With PBEsol on r2SCAN geometries, we obtain for Ta on Mo's site in MoP [P-6m2] (remark: not checked against measurements) a heat of solution of tantalum (references: bulk Ta and bulk Mo) of -0.30 eV.

Calculations on the point defect Sn_Ni in Ni2Al3 [#164] with PBEsol on r2SCAN geometries (remark: not checked against measurements) yield a heat of solution of tin (references: bulk Sn and bulk Ni) of 3.02 eV.

Calculations on Ag on Ir's site in IrSi [Pnma] (rich limits set by the pure elements or spontaneous vacancies, ignoring other compounds) with PBEsol on r2SCAN geometries (remark: not checked against measurements) yield an Ag impurity formation energy in the Ir-rich limit, referenced to bulk Ag of 1.36 eV and an Ag impurity formation energy in the Si-rich limit, referenced to bulk Ag of -0.10 eV.

Calculations on the point defect Ag_i in W [#223] with PBEsol on r2SCAN geometries (remark: not checked against measurements) yield a solution energy of Ag relative to bulk Ag of 9.29 eV.

With r2SCAN+rVV10 on rescaled r2SCAN geometries, we obtain for one Ar atom captured by the Ni monovacancy in Ni2Si [#62] (lowest inequivalent Ni site, Ar nearest neighbours: 10 Ni, 6 Si, including creation of the vacancy, Ar from Ar(g), removed Ni relative to pure Ni) (remark: not checked against measurements) a dissolution energy neglecting zero-point vibrations of 9.16 eV and a solution energy including r2SCAN zero-point energy of 9.20 eV.

Calculations on the point defect La_Cu in CuAl2 [#140] (rich limits from the elemental reference phases or the onset of spontaneous vacancy formation, neglecting secondary compound phases) with r2SCAN meta-GGA (remark: not checked against measurements; the whole cell distorts, so it may depend on the cell's size) yield a La impurity formation energy in the Cu-rich limit, referenced to bulk La of 3.36 eV and a La impurity formation energy in the Al-rich limit, referenced to bulk La of 2.88 eV.

Calculations on one P atom captured by the C monovacancy in TiC [#225] (P coordinated by 6 Ti, vacancy formation energy included, P referenced to P2 gas and removed C to elemental C) with r2SCAN meta-GGA (remark: not checked against measurements) yield a dissolution energy neglecting zero-point vibrations of 0.11 eV and a heat of solution with zero-point correction of 0.17 eV.

With RPBE on r2SCAN geometries, we obtain for the point defect Y_Ti in TiSi [#62] (remark: not checked against measurements) a heat of solution of yttrium (references: bulk Y and bulk Ti) of 1.03 eV.

With r2SCAN meta-GGA, we obtain for the point defect Nb_i in Mo3Si [#223] (remark: not checked against measurements; it pushes an atom of Mo off its site) a solution energy of Nb relative to bulk Nb of 7.39 eV.

With r2SCAN meta-GGA, we obtain for Ru on Rh's site in RhAl [Pm-3m] (remark: not checked against measurements) a heat of solution of ruthenium (references: bulk Ru and bulk Rh) of 0.30 eV.

With RPBE on rescaled r2SCAN geometries, we obtain for S trapped at a vacancy in Ti [P63/mmc] (S next to 10 Ti, including the vacancy's formation, S taken from H2S with release of H2) (remark: not checked against measurements) a dissolution energy neglecting zero-point vibrations of -0.50 eV and a solution energy including r2SCAN zero-point energy of -0.59 eV.

Calculations on V on Ti's site in TiB2 [P6/mmm] with r2SCAN meta-GGA (remark: not checked against measurements; may not be converged with the cell's size) yield a heat of solution of vanadium (references: bulk V and bulk Ti) of 1.10 eV.